Simulation summary

compound	symmetry	case	method	remark	result	observed
orthorhombic TiNaCsO3	Cmcm	sulfur on the oxygen site (6-fold site), 1 in 18	AM05	-	theoretical widest gap near the Fermi level 3.111 eV; theoretical gap between filled and empty levels 3.111 eV	-
monoclinic AgNCO	P21/m	magnesium on the silver site, 1 in 8	HSE06+D3(BJ)	-	theoretical widest gap near the Fermi level 2.889 eV; theoretical gap between filled and empty levels 0.000 eV	-
β-Ga2Se3	Cc	-	HSE	-	theoretical widest gap near the Fermi level 2.099 eV; theoretical gap between filled and empty levels 2.099 eV	band gap 1.96 eV (β, 300 K, indirect, electroabsorption)
PbCl2-type europium(II) chloride	-	neutral chlorine vacancy (3-fold site), 24-atom cell	DD-r2SCANH	-	theoretical widest gap near the Fermi level 1.993 eV; theoretical gap between filled and empty levels 1.993 eV; net spin moment of the cell 57 μB; largest spin moment on one atom 6.988 μB	-
polar orthorhombic zirconia	-	titanium on the zirconium site, 1 in 16	HSE	-	theoretical widest gap near the Fermi level 4.853 eV; theoretical gap between filled and empty levels 4.853 eV	undoped ZrO2 (phase not stated): band gap 5.7 eV (approximate)
trigonal Zn2HgS2Se	P3m1	lithium on the mercury site, 1 in 4	SCAN	-	theoretical widest gap near the Fermi level 1.401 eV; theoretical gap between filled and empty levels 0.000 eV	-
epsilon-indium sulfide	-	titanium on the indium site, 1 in 16	HSE	doubtful	theoretical widest gap near the Fermi level 0.934 eV	undoped In2S3 (β, I41/amd): band gap 2.0 eV (direct)
FeF3	I41/amd	Ru substituting for Fe, 1 in 8	HSE	doubtful	theoretical widest gap near the Fermi level 2.060 eV	-
orthorhombic SnZrS3Se	Pmn21	neutral tin interstitial, 24-atom cell	HSE06+D3(BJ)	-	theoretical widest gap near the Fermi level 0.214 eV; theoretical gap between filled and empty levels 0.000 eV	-
TiAuAl	F-43m	Zr substituting for Ti, 1 in 8	mBJ	-	theoretical widest gap near the Fermi level 0.723 eV; theoretical gap between filled and empty levels 0.723 eV	-
GaSF	-	atomically thin sheet	HSE	-	theoretical widest gap near the Fermi level 5.106 eV; theoretical gap between filled and empty levels 5.106 eV	-
tetragonal Al2GaInN4	I-42m	-	GGA-PBEsol	-	theoretical widest gap near the Fermi level 1.883 eV; theoretical gap between filled and empty levels 1.883 eV	-